Calculated properties

At the r²SCAN+rVV10 with independent particles and HSE06's gap, where absorption reaches 1 per μm level, triclinic Br3ClLi2O4 (P1, triclinic) (gap: HSE06, wavelength: 589, thickness: 500) shows a photon energy at which the absorption coefficient reaches 1 μm⁻¹ of 3.00 eV.
According to DFT-r2SCAN, triclinic BaO4Pt2 (P-1, triclinic) has an E_f of -1.4 eV atom⁻¹.
At the PBEsol, quasi-harmonic to first order level, tetragonal Al2P3Si5 (I-4m2, tetragonal) shows an orientationally averaged linear TEC α at T = 300 K (GGA-PBEsol) of 2.6 ×10⁻⁶ K⁻¹, an average linear thermal expansion coefficient from 300 to 1000 K calculated with PBEsol of 3.8 ×10⁻⁶ K⁻¹, a thermodynamic Gruneisen parameter γ_th from PBEsol at T = 300 K of 0.38 and an α_V B_T (300 K, PBEsol) of 0.67 MPa/K.
At the r²SCAN+rVV10 level, monoclinic Bi4KLi2Na2 (Cm, monoclinic) shows an E_f of -0.4 eV atom⁻¹.